Simulation summary

We ran LDA on MgSnF6 [Fm-3m] and found that its lowest optical phonon at the zone centre (negative if imaginary) is -89.90 cm⁻¹.

We ran GFN1-xTB (tight binding) on silver tetraiodozincate [P$\bar{4}$2m, #111] and found that its lowest optical phonon at the zone centre (negative if imaginary) is 39.08 cm⁻¹.

We ran r²SCAN on In$_2$Ga$_2$AlAs$_5$ [I$\bar{4}$m2, #119] (under biaxial strain of +0.8% in the (001) plane) and found that its lowest optical phonon at the zone centre (negative if imaginary) is 49.95 cm⁻¹.

When triiron silicide [Fm$\bar{3}$m, #225] (under uniaxial strain of -1.6% in the [001] direction) is calculated with PET-OMat-S (machine-learned potential), the lowest optical phonon at the zone centre (negative if imaginary) is 250.8 cm⁻¹.

We ran PET-OMAD-S (machine-learned potential) on zirconium nitride [P$\bar{6}$2m, #189] (under biaxial strain of -1.2% in the (0001) plane) and found that its lowest optical phonon at the zone centre (negative if imaginary) is 167.4 cm⁻¹.

We ran rVV10 on Sb$_4$S$_3$SeTe$_2$ [R3m, #160] (+5.4% [11$\bar{2}$0]/[1$\bar{1}$00] shear strain) and found that its lowest optical phonon at the zone centre (negative if imaginary) is 16.27 cm⁻¹.

When W$_2$Ge$_3$ [I4/mmm, #139] is calculated with HSE06, the lowest optical phonon at the zone centre (negative if imaginary) is 82.47 cm⁻¹.

When HfOHI [R$\bar{3}$m, #166] is calculated with r2SCAN+D3(BJ), the lowest optical phonon at the zone centre (negative if imaginary) is 53.44 cm⁻¹.